First-principles data

Cs5BaTaP4 (Cc, no. 9) by r2SCAN+rVV10 → electric field gradient (EFG) Vzz at barium nuclei -13.4 ×10²¹ V/m², EFG asymmetry parameter η at the Ba site 0.48, magnitude of the Ba quadrupole coupling constant 76.2 MHz, highest Ba NQR frequency 39.5 MHz, electric field gradient (EFG) Vzz at tantalum nuclei -3.86 ×10²¹ V/m², EFG asymmetry parameter η at the Ta site 0.84
Rb4PdSbCl12 (P4/mmm, no. 123) by r2SCAN+rVV10 → net magnetization 0.017 T, DOS spin polarization at EF 20 %
Mg(ClO4)2 (P21/c) by r2SCAN → formation energy -0.53 eV atom⁻¹ [lab value: formation enthalpy -588.3 kJ/mol, or -0.5543 eV/atom (298 K)]
CsRbPb2F6 (Amm2, no. 38) by r2SCAN → convex hull distance ΔE_hull 16 meV per atom, energy of cohesion 3.93 eV atom⁻¹, density ρ 5.67 g/cm^3, spin-orbit-corrected formation energy per atom -2.622 eV atom⁻¹
ZrV4Ru5 (P4/mmm, no. 123) by r2SCAN → number of 4d electrons per zirconium atom in filled states 3.1, occupied Zr 4d band centre relative to EF -1.99 eV, number of 3d electrons per vanadium atom in filled states 3.8, occupied V 3d band centre relative to EF -2.87 eV, number of 4d electrons per ruthenium atom in filled states 7.3, occupied Ru 4d band centre relative to EF -3.35 eV
DyErGeCl2 (P3m1, no. 156) by r2SCAN+rVV10 shifted to the HSE06 gap (remark: 4f levels left out) → calculated absorption threshold measured from the band-gap energy 0.55 eV, optical absorption edge at 10 μm⁻¹ (direct transitions only) 0.97 eV, direct optical absorption coefficient α at λ = 589 nm 38 per μm, ideal solar conversion efficiency of a 0.5 micron thick PV cell without phonon-assisted absorption 5.7 %
Y3Ru2Ge3 (Cmcm, no. 63) by r2SCAN → plasma frequency ωp 2.16 eV, RMS Fermi velocity 3.02 ×10⁵ m/s, figure of merit ρ0λ 34.0 ×10⁻¹⁶ Ω m², minimum plasma frequency 1.72 eV, ħω_p (max) 2.79 eV, resistivity scaling figure of merit ρλ for the best axis 21.8 ×10⁻¹⁶ Ω m²
SrMo3O6(PO4)2 (P21/m, no. 11) by r2SCAN+U → pressure derivative of the band gap -28.2 meV/GPa, calculated volumetric deformation potential of the energy gap 1.97 eV, calculated aV (lowest direct gap) 2.00 eV, logarithmic volume derivative of the magnetic moment 0.22, K 69.8 GPa
Tl3Fe2Cl8 (P-1, no. 2) by r2SCAN+U+rVV10 → DOS at EF with SOC 0.69 per eV per atom
K6Au2I3Cl (C2/m, no. 12) by r2SCAN+rVV10 → Bader partial charge averaged over K sites 0.82 e, Bader partial charge averaged over Au sites -0.81 e, Bader partial charge averaged over I sites -0.81 e, Bader partial charge averaged over Cl sites -0.87 e
Ce4Si3S12 (R3c, no. 161) by r2SCAN shifted to the HSE06 gap → ordinary index no at 589 nm (E ⊥ c) 2.35, refractive index nc at 589 nm 2.38
CaMg2Ni (Cmcm, no. 63) by r2SCAN → L* (CIELAB colour) 85, CIELAB a* 0.00, CIELAB b* -2, chroma (C*ab) 2